Simulation summary

With HSE06 hybrid DFT, we obtain for the (102) surface of Cu2ZnGeSe4 (space group I-4) (ending in Cu2ZnGeSe4 over Cu2ZnGeSe4, from the bulk band edges) an ionization energy of 5.67 eV.

With r2SCAN on a learned potential's paths, we obtain for Si migration by the interstitial mechanism in β-ZrSi (space group Cmcm) (path: the easiest) a migration energy barrier of 1.37 eV.

With r2SCAN with HSE06 band edges, we obtain for a Ta-on-Lu antisite defect in M'-lutetium orthotantalate (space group P2/c, No. 13) (in the growth environment that most promotes this defect) an energy of formation for net charge -4 with the electron chemical potential at the VBM of 23.67 eV.

With r2SCAN with HSE06 band edges, we obtain for an O-site vacancy in Ca2PtSnO6 (space group P21/c, No. 14) (crystallographic site 4e, x/a = 0.14, y/b = 0.2, z/c = 0.45) a no. of unpaired electrons for defect charge +2 of 0.00, a no. of unpaired electrons for defect charge +1 of 1, a no. of unpaired electrons for defect charge 0 of 0.00 and a no. of unpaired electrons for defect charge -1 of 1.

Calculations on a Sn-site vacancy in Ga4SnSb2Se (space group I-42m, No. 121) (in the growth environment that most promotes this defect) with r2SCAN+rVV10 with HSE06 band edges yield a defect formation energy with EF halfway between the VBM and CBM of 1.86 eV.

Calculations on O vacancy in K4(H2P2O7)2·H2O (space group C2/c) (site 4e at 0 0.5 0.25, in the growth that favours it most) with r2SCAN with HSE06 band edges (remark: further charges may be stable) yield a defect formation energy with EF halfway between the VBM and CBM of 1.15 eV.

With r2SCAN meta-GGA, we obtain for the Fe7Sn8 (100) surface (space group P2/m, No. 10) (terminated by Fe over Sn) an E_vac − EF of 4.16 eV.

Calculations on O-site Cl in monoclinic lanthanum orthotantalate (crystallographic site 4e, x/a = 0.45, y/b = 0.08, z/c = 0.79) with r2SCAN with HSE06 band edges (remark: further charges may be stable) yield a no. of unpaired electrons for defect charge +1 of 0.00 and a no. of unpaired electrons for defect charge 0 of 1.

Calculations on the Ba2Ag2NiO2Se2 (001) surface (space group I4/mmm, No. 139) (terminated by a half layer of Ag over Se, from the bulk band edges) with r2SCAN meta-GGA yield an electron affinity (EA) of 4.72 eV.

Calculations on a Mg-on-Ga antisite defect in MgGa2SnAs4 (space group I-42m, No. 121) with r2SCAN+rVV10 with HSE06 band edges yield a charge-state transition level (−/0) referenced to the VBM of 0.03 eV and a charge-state transition level (−/0) under the CBM of 1.14 eV.

With r2SCAN+rVV10 with HSE06 band edges, we obtain for a Cs-site vacancy in CsPrS2 (space group R-3m, No. 166) (remark: further charges may be stable) a no. of unpaired electrons for defect charge 0 of 1 and a no. of unpaired electrons for defect charge -1 of 0.00.

Calculations on the Ca3CuIrO6 (110) surface (space group C2/c, No. 15) (terminated by CaO over O, from the bulk band edges) with HSE06 hybrid DFT yield an electron affinity (EA) of 2.97 eV.